According to transition-state theory on optB88-vdW//r2SCAN+rVV10 (no better than guessing on published processes), the initial uptake of trichloro(cyclopentadienyl)hafnium with no inhibitor on TiN(111) with a monolayer of O occupying the next N sites and an H:O ratio of 1:3 in that layer, versus amorphous SiO2 with 4.1 OH per nm² (precursor at 10 Pa) (remark: r2SCAN+rVV10 missed its lab check on sticking probabilities; first steps on ideal surfaces, not a film's selectivity; one patch of a glass that a learned potential made; the slab has a lower form; this approach missed its lab check on selectivity; uptake on SiO2 may be too low; uptake on oxidised TiN may be too low) has a log10 of the uptake rate ratio, surface-oxidized TiN versus SiO2, 150 °C of -3.2, a log10 of the uptake rate ratio, surface-oxidized TiN versus SiO2, 250 °C of -2.9 and a log10 of the uptake rate ratio, surface-oxidized TiN versus SiO2, 350 °C of -2.4.